triclinic SbBO3 in P-1, freestanding sheet, 2 layers / HSE06+D3(BJ) / conduction band minimum below the vacuum level: 2.23 eV
monoclinic sodium nickelate(100) surface, 10.0 Å film / DFT-r2SCAN / conduction band minimum below the vacuum level: 5.58 eV
Sn5GeSe6 in C2/m, (010) surface, 18.7 Å film / DFT-HSE06 / conduction band minimum below the vacuum level: 4.20 eV
Nb3SBr7 in P3m1, sheet, 1 layer / optB88-vdW (remark: doubtful) / conduction band minimum below the vacuum level: 5.27 eV
tetragonal SrLa2S2F4(100) surface in I4/mmm, 8.0 Å film / DFT-r2SCAN / conduction band minimum below the vacuum level: 2.26 eV
BaAlSnH in P3m1, (11-20) surface, 9.1 Å film / r²SCAN+rVV10 / conduction band minimum below the vacuum level: 3.31 eV
monoclinic Cs2GeSeTe(010) surface in P21/m, 8.8 Å film / MGGAC / conduction band minimum below the vacuum level: 1.88 eV
tetragonal LiZnPO4 (lithium zinc orthophosphate) in I-4, (100) surface, 7.1 Å film / DFT-PBEsol / conduction band minimum below the vacuum level: 3.75 eV